DFT results

free-standing (010) slab of polar orthorhombic (Pca21) HfO2 with 6 cation layers, polarization along c, NH3 adsorbed on both sides, 1 per side per 26 Å² surface cell / r²SCAN+rVV10 (remark: not checked against measurements; sensitive to the arrangement of H) / magnitude of the difference between its faces' vacuum levels: 0.01 eV / change in ionisation energy from the bare film (from the bulk band edge, mean of both faces): -2.06 eV
m-Hf0.5Zr0.5O2 (-101) slab in vacuum (P21/c, 8 cation layers), layered Hf/Zr ordering, 1 adsorbed NH3 per face, 35 Å² surface cell / r²SCAN on r²SCAN+rVV10 geometries (remark: not checked against measurements; sensitive to the arrangement of H) / magnitude of the difference between its faces' vacuum levels: 0.00 eV